Computed values

## (100)-oriented Cs2CuAuCl6 surface (I4/mmm, no. 139), 3.6 Å thin film
r²SCAN results
surface energy per unit area: 0.18 J/m2

## (001)-oriented RbAuCdS2 surface (Pcca, no. 54), 13.9 Å thin film
GGA-PBEsol results
computed E_g^dir: 0.482 eV

## A15 V3Pd (Pm-3n), Ag substituting for V, 1 in 24
r2SCAN+rVV10 results
density of states N(E) averaged over approximately E_F ± 0.4 eV: 1.139 states/eV per atom

## Sc3CuZn3Si2 (P-62m, no. 189)
HSE results
remark: doubtful: it includes the strain energy of another functional's geometry
ΔE_f: -0.62 eV per atom

## V3Te2 (I4/mmm), sheet, 2 layers
r2SCAN+rVV10 results
vacuum work function: 4.01 eV

## silver gallium oxide (AgGaO2) (I-42d, no. 122)
LDA results
remark: doubtful: it includes the strain energy of another functional's geometry
ΔE_f: -1.33 eV per atom

## (010)-oriented Y4ZnGa3 surface (Imm2, no. 44), 8.6 Å thin film
HSE results
remark: doubtful: it includes the strain energy of another functional's geometry
surface energy per unit area: 1.33 J/m2

## (110)-oriented Rh5Ni surface (P4/mmm, no. 123), 5.7 Å thin film
HSE results
vacuum work function: 4.91 eV

## Ag4Au5Cu (P2/m)
PET-OMat-S (machine-learned potential) results
Hill-averaged shear modulus G_H: 21.19 GPa
modulus of elasticity (Hill average): 59.82 GPa
Γ-point frequency of the computational cell's topmost phonon branch: 179.9 1/cm
isotropic Poisson ratio (VRH): 0.411
polycrystalline longitudinal elastic wave velocity v_l: 3.145 km/s
polycrystalline shear wave velocity: 1.221 km/s

## (100)-oriented ScAu8Ag2 surface (C2/m, no. 12), 14.3 Å thin film
HSE results
vacuum work function: 4.24 eV

## MgPt4Ni2Pd2 (Imm2, no. 44)
MACE-MPA-0 (machine-learned potential) results
Hill-averaged shear modulus G_H: 69.84 GPa
modulus of elasticity (Hill average): 185.5 GPa
Γ-point frequency of the computational cell's topmost phonon branch: 304.1 1/cm
mixing enthalpy with respect to I4/mmm MgPt4Pd4 and I4/mmm MgPt4Ni4: 12.87 meV/atom
isotropic Poisson ratio (VRH): 0.328
polycrystalline longitudinal elastic wave velocity v_l: 4.369 km/s

## Ba2CuGa7 (C222), Al substituting for Ga (site 1 of 5), 1 in 21
r²SCAN results
substitutional energy: 0.14 eV

## Ir2CoPt (R3m, no. 160), point defect Co(Pt)×, vs. pure elements, 36 atoms/cell
r²SCAN results
defect formation enthalpy ΔH_f: -0.18 eV

## Nb2Ir2GaSb (I-42d, no. 122)
r2SCAN+rVV10 results
directionally averaged hole effective mass (harmonic mean): 0.415 m_e

## FeIr3 (Pm-3m), Sn substituting for Fe, 1 in 8
r²SCAN results
spin polarisation near the Fermi level: 20.31 %

## GdBiS3 (Cm, no. 8)
GGA-PBEsol results
net spin moment: 1.40 μB/atom